Crystal, Symmetry, System, Theory, Remark, Result
PtF3 adsorbate on Pt(111), -, -, detailed balance with unit sticking on optB88-vdW//rev-vdW-DF2, the same calculation in rev-vdW-DF2 missed its lab check on binding energies, log₁₀ of the desorption rate coefficient in s⁻¹ at 200 °C -18.3; log₁₀ of the desorption rate coefficient in s⁻¹ at 300 °C -12.0; log₁₀ of the desorption rate coefficient in s⁻¹ at 400 °C -7.6
"MoBr4 + N2O → MoOBr4 + N2 (O transfer, gas phase)", -, -, transition-state theory with Eckart tunneling on ωB97M-V//ωB97X-D3(BJ), "this method missed its lab check on rates; spin-contaminated; needs a change of spin, so may be far slower; a path in another spin may be far faster; a far lower saddle may exist", log10 of the singlet-channel high-pressure limiting rate coefficient in cm³ molecule⁻¹ s⁻¹ at 100 °C -34.3; log10 of the singlet-channel high-pressure limiting rate coefficient in cm³ molecule⁻¹ s⁻¹ at 200 °C -29.9; log10 of the singlet-channel high-pressure limiting rate coefficient in cm³ molecule⁻¹ s⁻¹ at 300 °C -26.9; log10 of the singlet-channel high-pressure limiting rate coefficient in cm³ molecule⁻¹ s⁻¹ at 400 °C -24.8
ordered Hf0.5Zr0.5O2, "Pc, monoclinic", "complex formed by a H interstitial and substitutional Ti on the Hf site, polar orthorhombic phase, Hf and Zr in alternate (001) planes, charge 0, C1 symmetry, local vibrational mode: the highest of 3, mainly a stretch of O-H", RPBE at r²SCAN's lattice, -, harmonic vibrational frequency 3529 1/cm
glassy GeSe2, -, "one H2O molecule, deepest energy well in a single cell, centered 2.98 Å from the closest atom of the undisturbed matrix, with a closest contact of 2.59 Å between H and Se", rev-vdW-DF2 on r²SCAN+rVV10 geometries, not checked against measurements; a learned potential made the glass, "E_sol (vs. free gas, < 0 if bound) -0.48 eV"
Al substituting for Si at the coincidence interface of Pnma NiSi(010) with Ta-terminated WC-type TaN(0001), -, "one solute atom per 1.42 nm², matched at 5:19 surface cells, rotated by 7.4°, TaN strained by 3.5% and -3%", r2SCAN, "this method missed its lab check; an idealized interface, with no sites tried inside the TaN; the host has moments that may be an artifact; the conductor would break within itself first", "Rice-Wang change in work of separation per solute atom, solute on the TaN fracture surface (negative if embrittling) 0.39 eV; ΔW_sep/A, solute on the TaN fracture surface 0.04 J/m²"
amorphous In-Ga-O with In:Ga = 3:1, -, "O atom (bonded to 1 In and 2 Ga at 1.87 to 2.09 Å), defect-free, melt-quenched sample 6", LAK on r²SCAN geometries, such values missed their lab check; a learned potential made the glass, C_Q(¹⁷O) 5.21 MHz
4H-silicon carbide, -, "complex formed by substitutional Ti on the Si site and substitutional Mg on the Si site, 4H polytype, charge -1, C1 symmetry, local vibrational mode: the 4th highest of 4, mostly of atoms other than the defect's Mg, in a phonon gap", r2SCAN, -, fractional contribution to the mode kinetic energy from a C neighbour 2.15 Å away from the Mg of the defect 0.54; largest single-atom fractional contribution to the kinetic energy of the mode among 3 nearby silicon atoms 0.07; mode kinetic energy fraction on the 2nd-largest contributor of 3 nearby Si atoms 0.07; squared amplitude of the normalized mass-weighted eigenvector on a nearby Si atom (3rd largest value among 3 such atoms) 0.07; kinetic energy distribution (KED) fraction for the Mg atom in the defect 0.03
the product complex of the gas-phase ligand exchange SnCl2 + SiH2I2 → SnClI + SiH2ClI, -, singlet, r²SCAN-D4//ωB97X-D3(BJ), not checked against measurements, "H_rel (298 K, separated reactants as zero) -49.2 kJ mol⁻¹"